According to HSE06+SOC, n-type carriers in WSe2 (tungsten(IV) selenide) (P-6m2, no. 187) has a maximum S²σ/τ at room temperature of 16 ×10¹⁰ W/(m K² s), a maximum S²σ/τ at 600 K of 53 ×10¹⁰ W/(m K² s) and a maximum S²σ/τ at 900 K of 88 ×10¹⁰ W/(m K² s).
According to r2SCAN+SOC, NbFeNiRu (Pmmm) has a m_orb(Fe) for M ∥ b of 0.061 μ_B and a m_orb(Ru) for M ∥ b of 0.014 μ_B.
According to r2SCAN+rVV10, P63/mmc AuSn(0001) on F-43m InAs(111)A has an interface dipole barrier of -0.94 eV.
At the r2SCAN+SOC level, MnNi2Pt8 (C2/m) shows an anisotropy constant K of 3.42 MJ/m³, an E_MCA of 1.1 meV per magnetic atom, an anisotropy field B_a of 14 T, a magnetic hardness parameter κ of 3.43 and an upper limit of the energy product of 73 kJ/m³.
At the r2SCAN+rVV10 level, sodium magnesium fluoride (101) with a niobium arsenide (001) overlayer shows a closest atomic contact across the interface of 3.00 angstrom and an interface dipole barrier of 0.11 eV.
According to r2SCAN, CoMg2Sc3 (Cmmm, no. 65) has a mean spins by Hirshfeld partitioning (Co) of 0.58 μB.
At the r2SCAN+U level, a substitutionally disordered alloy of (Ni0.125Mg0.875)2V2O7 (P2_1/c, no. 14) shows a site-averaged size of the atomic-sphere spin moment on nickel of 1.69 μ_B.
At the r2SCAN+rVV10 level, As2S4Sr (P1, no. 1) shows an rms atomic displacement of strontium per Cartesian direction at 298 K of 0.131 angstrom, an rms atomic displacement of arsenic per Cartesian direction at 298 K of 0.130 angstrom and an rms atomic displacement of sulfur per Cartesian direction at 298 K of 0.139 angstrom.
According to r2SCAN+SOC, TlLuTe2 (R-3m) (remark: The undoped crystal's own electrons and holes change the coefficient by 10 μV/K or more up to 10¹⁸ per cm³ at 900 K, and the second set's often at heavier doping and lower temperature too. Those values hang on the gap, and on giving electrons and holes the same relaxation time. r2SCAN usually makes a gap too narrow. HSE06 gives these bands a gap of 0.79 eV) has an a-axis electrical conductivity per relaxation time σ/τ of the undoped material at room temperature of 1.6e-05 ×10¹⁸ per Ω m s and a σ_c/τ (undoped, 300 K) of 1.7e-05 ×10¹⁸ per Ω m s.
According to r2SCAN, BCl2O3RbZn2 (R32, no. 155) (evaluated at temperature T = 300 K) has a lattice thermal conductivity κ_L of 1.3 W/m·K, an isotopically pure κ_ph of 1.3 W/m·K, a lattice thermal conductivity of a polycrystal with 100 nm grains of 1.2 W/m·K, a thermal diffusivity α (lattice only) of 0.89 mm²/s and a heat-capacity-weighted anharmonic phonon linewidth as a percentage of frequency of 4.0.
At the r2SCAN level, Ag2CuPO4 (P1) shows a P rms displacement from equilibrium along a, ⟨u_a²⟩^(1/2), at 298 K of 0.090 angstrom, a P rms displacement from equilibrium along b, ⟨u_b²⟩^(1/2), at 298 K of 0.097 angstrom, a root mean square atomic displacement (P, ∥ c, 298 K) of 0.100 angstrom, an O rms displacement from equilibrium along a, ⟨u_a²⟩^(1/2), at 298 K of 0.122 angstrom, an O rms displacement from equilibrium along b, ⟨u_b²⟩^(1/2), at 298 K of 0.133 angstrom and a root mean square atomic displacement (O, ∥ c, 298 K) of 0.132 angstrom.
According to r2SCAN+SOC, CoPtRh3 (Cmcm, no. 63) has a m_orb(Pt) for M ∥ b of 0.025 μ_B and an orbital moment μ_L of Pt for spins parallel to the c axis of 0.018 μ_B.